Simulation summary

LaScNiP₂(10-10) surface (P6₃mc), film thickness 13.8 Å | r²SCAN+rVV10 (remark: doubtful: it includes the strain energy of another functional's geometry) | surface energy σ: 2.1 J m-2